Calculated properties

[Meep, on r²SCAN] TiNi₂Zn (Fm3̄m, #225): WGP extinction ratio at 365 nm = 38.4 dB, wire grid polarizer transmission (365 nm) = 66 %
[r²SCAN+rVV10] CsAgSiTe₃ (C2/m, #12): ΔEf = -0.44 eV per atom
[r2SCAN] Gd₈Sc₈W₇TeO₄₈ (P1, #1) (remark: the magnetic order is undecided): largest atomic magnetic moment = 6.88 μB, μ_0M_s = 0.00 T, energy by which FM order is favored over the best competing order = 0.0 meV per magnetic atom
[Boltzmann equation in r²SCAN+U] Co₂V₂O₇ (P2₁/c, #14), temperature: 300: mean phonon Γ/ω (r2SCAN+U, 300 K) = 1.9 %, relative contribution of phonon coherences to the lattice thermal conductivity at 300 K (BTE, r2SCAN+U) = 9.40 %
[r2SCAN] NaAuO₂ (P2₁/c, #14): mean atomic volume = 13.2 Å3/atom
[linear response in PBEsol] Th₄CSe₃ (R3̄m, #166): electron-phonon interaction constant λ = 0.40
[HSE06] ZnThN₂ (R3̄m, #166), temperature: 300: lattice thermal conductivity along the most conductive direction at 300 K from the Boltzmann transport equation with HSE06 = 23.00 W/mK, isotropic average of κl at 300 K in the absence of isotopic disorder (HSE06 Boltzmann transport calculation) = 22.07 W/mK, fractional four-phonon scattering rate Γ4/Γ_tot of heat-carrying phonons at 300 K from the HSE06 Boltzmann transport equation (BTE) = 7.2 %, mean free path above which phonons carry half of the heat at 300 K (Boltzmann transport, HSE06) = 145.5 nm, κL along a at 300 K (HSE06, BTE) = 20.95 W/mK, lattice thermal conductivity κb at 300 K from HSE06 BTE calculations = 20.95 W/mK
[r2SCAN] LaLuWB₆ (Pbam, #55), (041) face: surface energy σ = 2.11 J/m^2
[r2SCAN] TiIr₂Zn (Fm3̄m, #225): magnetization M = 0.00 μB per atom
[r2SCAN] Nd4NiSi3O13 (P63) (remark: 4f moments left out; the magnetic order is undecided): magnetization M = 0.10 μB per atom
[r²SCAN+U] CdNiO2 (R-3m): modulus of rigidity = 71 GPa, Young modulus = 188 GPa
[r²SCAN+U] Ac₂CuO₄ (I4/mmm, #139): mean atomic volume = 15.8 Å3/atom
[r2SCAN] CdZnSb2 (P21/c): modulus of rigidity = 27 GPa, Young modulus = 68 GPa
[r2SCAN] MgTi(BO₃)₂ (R3̄, #148), (011̄2) face: surface energy σ = 0.81 J/m^2
[r2SCAN] LuYN₂ (R3̄m, #166), temperature: 300: r2SCAN BTE lattice thermal conductivity along c at 300 K = 13.38 W/mK
[r2SCAN] ordered Hf₀.₅Ti₀.₅V₂ (R3m, #160): ΔEf = 0.07 eV per atom
[HSE06] AgZn₂GaTe₄ (I4̄2m, #121): computed lowest direct bandgap = 1.72 eV
[r2SCAN] orthorhombic perovskite CaVO₃, (120) face: work function = 4.13 eV
[r²SCAN+rVV10] Hg₃Cd₂ZnP₁₂ (C222₁, #20): magnetization M = 0.00 μB per atom
[r²SCAN+rVV10] MgIn4P4Te (Imm2): mean atomic volume = 26.9 Å3/atom
[r2SCAN] Ta₃V₂CrC (Fd3̄m, #227): calculated density = 12.02 g/cc, cohesive energy = 6.64 eV per atom, total density of states (TDOS) at EF = 0.96 per eV per atom
[r2SCAN] ordered Sn₀.₅Ge₀.₅Te (R3̄m, #166): ΔEf = -0.12 eV per atom
[r2SCAN] TaOBr₃ (C2/m, #12): magnetization M = 0.00 μB per atom
[r²SCAN+DMFT at 600 K with a fixed double counting, paramagnetic, with an assumed rate for phonons] Fe₄AsTe₃ (P4̄3m, #215), double counting: fixed, bands: r2scan, kelvin: 600: ρ(T = 600 K) calculated within DMFT = 282 μΩ-cm, DMFT thermopower in the paramagnetic state at 600 K = -7 uV/K
[r2SCAN] MgPdAs (I4/mmm, #139): compression modulus = 85 GPa
[r²SCAN+U] KFe(SeO₃)₂ (P3̄m1, #164): ΔEf = -1.34 eV per atom
[r²SCAN+rVV10] TeSeO₄ (Cc, #9): modulus of rigidity = 26 GPa, Young modulus = 64 GPa
[optB86b-vdW] pilsenite (Bi4Te3) (R-3m): ΔEf = -0.17 eV per atom
[r2SCAN] W2CuGaAl4 (Pmm2): mean atomic volume = 14.4 Å3/atom
[PBEsol] Sc3ZrN3 (Cm): mean atomic volume = 13.1 Å3/atom
[HSE06] MnPdPt₂O₆ (Cmmm, #65), temperature: 300 (remark: without scattering by spins): lattice thermal conductivity along the most conductive direction at 300 K from the Boltzmann transport equation with HSE06 = 43.37 W/mK, isotropic average of κl at 300 K in the absence of isotopic disorder (HSE06 Boltzmann transport calculation) = 31.37 W/mK, κL along a at 300 K (HSE06, BTE) = 29.27 W/mK, lattice thermal conductivity κb at 300 K from HSE06 BTE calculations = 19.66 W/mK, lattice thermal cond. κ_latt ∥ c (T = 300 K, HSE06, Boltzmann eq.) = 43.37 W/mK
[r2SCAN] Rb4SnO4 (P-1), (01-1) surface: ionisation energy = 3.16 eV